Calculated properties

ordered ZrMoAl₀.₇₅Ga₀.₂₅ (Amm2), +1.2% biaxial strain parallel to (001) / r²SCAN / volume per atom 18.4 Å^3/atom
ordered Ca₂NCl₀.₅I₀.₅ (P6̄m2) / MACE-MPA-0+D3(BJ) (machine-learned potential) / formation energy from the elements -1.63 eV per atom
WRu2Si (P4/mmm) / r²SCAN / volume per atom 13.5 Å^3/atom
Cs2AgAuTiS4 (C222), at 1.5 GPa / r²SCAN / static k value 8.3